Simulation summary

r2SCAN meta-GGA predicts that an extra Ru atom in amorphous Si3N4 (charge +3, mean over cells' lowest sites) (remark: this method missed its lab check; a learned potential made the glass; the guest binds to a flaw of the glass in some cells) has a nearest-neighbor distance of Ru of 2.00 Å.

r2SCAN meta-GGA gives an extra Ru atom in organosilicate glass (SiCOH) with CH2 as a quarter of its bridges (charge 0, mean over cells' lowest sites) (remark: this method missed its lab check; the glass is a bond-switching model) a nearest-neighbor distance of Ru of 1.82 Å.

r2SCAN meta-GGA gives an extra Ru atom in amorphous Hf2Si2O5N2 (charge +3, mean over cells' lowest sites) (remark: this method missed its lab check; a learned potential made the glass) a nearest-neighbor distance of Ru of 1.96 Å.

GGA-PBEsol gives substitutional Ru on the Mo site at the 1/2⟨111⟩ edge dislocation in molybdenum (#229) (b = 1/2⟨111⟩, ξ ∥ ⟨112⟩, (110) glide plane, defect repeated periodically every 7.7 Å along the line) a nearest-neighbor distance of Ru in the bulk of 2.73 Å and a Löwdin atomic charge on Ru (bulk) of 0.14 e.

r2SCAN meta-GGA predicts that an extra Ru atom in H-free amorphous silicon oxycarbide with 9% C (charge state +2, averaged over the lowest-energy site in each cell) (remark: this method missed its lab check; the glass is a bond-switching model) has a nearest-neighbor distance of Ru of 1.98 Å.

r2SCAN meta-GGA predicts that an Ru atom dissolved interstitially in amorphous La$_2$O$_3$ (charge state +3, averaged over the lowest-energy site in each cell) (remark: this method missed its lab check; a learned potential made the glass) has a nearest-neighbor distance of Ru of 1.99 Å.

r2SCAN meta-GGA predicts that an Ru atom dissolved interstitially in amorphous Al$_2$SiO$_5$ (charge state +2, averaged over the lowest-energy site in each cell) (remark: this method missed its lab check; a learned potential made the glass) has a nearest-neighbor distance of Ru of 2.02 Å.

r2SCAN meta-GGA predicts that an extra Ru atom in amorphous HfAl2O5 (charge +1, mean over cells' lowest sites) (remark: this method missed its lab check; a learned potential made the glass) has a nearest-neighbor distance of Ru of 1.97 Å.

r2SCAN meta-GGA gives an Ru atom dissolved interstitially in amorphous Zr$_2$Al$_2$O$_7$ (charge state +1, averaged over the lowest-energy site in each cell) (remark: this method missed its lab check; a learned potential made the glass) a nearest-neighbor distance of Ru of 2.06 Å.

r2SCAN meta-GGA predicts that an extra Ru atom in amorphous In2O3 (charge +4, mean over cells' lowest sites) (remark: this method missed its lab check; a learned potential made the glass; charge or spin leaves the guest in some cells; an electronic state is unsure) has a nearest-neighbor distance of Ru of 1.89 Å.

r2SCAN meta-GGA predicts that an added Ru atom in hydrogenated amorphous silicon carbide with 42% H (SiC:H) (charge state 0, averaged over the lowest-energy site in each cell) (remark: this method missed its lab check; the glass is a bond-switching model) has a nearest-neighbor distance of Ru of 1.59 Å.

r2SCAN meta-GGA gives ruthenium interstitial in hydrogenated SiCN glass, 39 at.% hydrogen (charge state +3, averaged over the lowest-energy site in each cell) (remark: this method missed its lab check; the glass is a bond-switching model; charge or spin leaves the guest in some cells; an electronic state is unsure) a nearest-neighbor distance of Ru of 1.63 Å.

r2SCAN meta-GGA gives an Ru atom dissolved interstitially in amorphous ZrO$_2$ (charge state +4, averaged over the lowest-energy site in each cell) (remark: this method missed its lab check; a learned potential made the glass) a nearest-neighbor distance of Ru of 1.88 Å.

GGA-PBEsol gives W-site Ru impurity at the screw dislocation (b = 1/2⟨111⟩) in tungsten (#229) (dislocation with b = 1/2⟨111⟩ lying along ⟨111⟩, defect–image distance 8.2 Å along the line) a shortest interatomic distance to Ru at the core of 2.65 Å, a Löwdin charge on Ru at the dislocation core of 0.15 e, a separation between the most favourable binding site and the centre of the dislocation core of 1.5 Å and a percentage excess in Voronoi volume at its preferred site in the pristine core of 3.4 %.

r2SCAN meta-GGA gives an extra Ru atom in borosilicate glass with four B to 15 Si (charge +2, mean over cells' lowest sites) (remark: this method missed its lab check; the glass is a bond-switching model) a nearest-neighbor distance of Ru of 2.12 Å.

r2SCAN meta-GGA predicts that an Ru atom dissolved interstitially in amorphous Si$_4$O$_5$N$_2$ (charge state -1, averaged over the lowest-energy site in each cell) (remark: this method missed its lab check; a learned potential made the glass) has a nearest-neighbor distance of Ru of 1.98 Å.

r2SCAN meta-GGA predicts that an extra Ru atom in hydrogenated amorphous silicon carbonitride (SiCN:H) with 21% H (charge 0, mean over cells' lowest sites) (remark: this method missed its lab check; the glass is a bond-switching model; the guest binds to a flaw of the glass in some cells) has a nearest-neighbor distance of Ru of 1.77 Å.

RPBE predicts that substitutional Ru on the Ni site at the 1/2⟨110⟩ edge dislocation in nickel (#225) (b = 1/2⟨110⟩, ξ ∥ ⟨112⟩, (111) glide plane, defect repeated periodically every 8.7 Å along the line) has a shortest interatomic distance to Ru at the core of 2.47 Å, a Löwdin charge on Ru at the dislocation core of -0.16 e, a Hirshfeld-projected atomic moment of ruthenium at the dislocation core of 0.96 μB, a separation between the most favourable binding site and the centre of the dislocation core of 1.8 Å and a percentage excess in Voronoi volume at its preferred site in the pristine core of 5.5 %.

r2SCAN meta-GGA gives an extra Ru atom in amorphous Ta2O5 (charge +3, mean over cells' lowest sites) (remark: this method missed its lab check; a learned potential made the glass) a nearest-neighbor distance of Ru of 1.96 Å.

r2SCAN meta-GGA gives interstitial Ru in a-C:H (36 at.% H) (charge state +2, averaged over the lowest-energy site in each cell) (remark: this method missed its lab check; the glass is a bond-switching model) a nearest-neighbor distance of Ru of 2.02 Å.

GGA-PBEsol predicts that substitutional Ru on the Cu site at the 1/2⟨110⟩ edge dislocation in copper (#225) (b = 1/2⟨110⟩, ξ ∥ ⟨112⟩, (111) glide plane, defect repeated periodically every 8.7 Å along the line) has a nearest-neighbor distance of Ru in the bulk of 2.54 Å and a Löwdin atomic charge on Ru (bulk) of -0.50 e.